DFT results

Within hybrid DFT (HSE06), CuY2Ge4O12 in P-1 (remark: the magnetic order is undecided) is found to have a total magnetic moment per atom of 0.1 μ_B/atom. Within DFT (r2SCAN), CuYSi2 in C2/m is found to have a total magnetic moment per atom of 0.0 μ_B/atom. Within hybrid DFT (HSE06), AcNaS2 in I41/amd is found to have a total magnetic moment per atom of 0.0 μ_B/atom. Ta2MgBa3O9 in P63/mmc was studied in hybrid DFT (HSE06), where its total magnetic moment per atom equals 0.0 μ_B/atom. CoFeHoGe2 in I-4m2 was studied in DFT (r2SCAN) (remark: 4f moments left out), where its total magnetic moment per atom equals 0.9 μ_B/atom. Within r2SCAN+U, V2Ca3Si3O12 garnet (remark: the magnetic order is undecided) is found to have a total magnetic moment per atom of 0.2 μ_B/atom. CoGeS in P21/c was studied in DFT (r2SCAN), where its total magnetic moment per atom equals 0.0 μ_B/atom. Within DFT (r2SCAN), La3CaSi8 in P-4m2 is found to have a total magnetic moment per atom of 0.0 μ_B/atom. In2MgCu2S5 in C2221 was studied in hybrid DFT (HSE06), where its total magnetic moment per atom equals 0.0 μ_B/atom. Within r2SCAN+rVV10, ZnDy2S4 in Pnma (remark: 4f moments left out) is found to have a total magnetic moment per atom of 0.0 μ_B/atom. Ga5AgS8 in P-42m was studied in DFT (r2SCAN), where its total magnetic moment per atom equals 0.0 μ_B/atom. MnP2O6 in C2/c was studied in r2SCAN+U, where its total magnetic moment per atom equals 0.0 μ_B/atom.